Computed values

r2SCAN run on amorphous In-Ga-Zn oxide (In:Ga:Zn = 1:4:1), O atom (bonded to 2 In and 1 Ga at 1.83 to 2.13 Å), defect-free, quenched sample 2 (remark: such values missed their lab check; a learned potential made the glass; the sign means little, as η is near 1) finished: ¹⁷O C_Q = -4.19 MHz, quadrupolar asymmetry parameter ηQ = 0.98
scalar-relativistic r²SCAN run on indium–lanthanum neutral-atom pair in isolation, lowest electronic state found, head-on collision, vs. center-of-mass energy (remark: not checked against measurements; r2SCAN's free La atom has a configuration that isn't the lowest in CCSD(T)) finished: distance of closest approach at 1 eV = 2.292 angstrom, distance of closest approach at 3 eV = 2.131 angstrom, distance of closest approach at 10 eV = 1.877 angstrom, distance of closest approach at 30 eV = 1.597 angstrom, distance of closest approach at 100 eV = 1.265 angstrom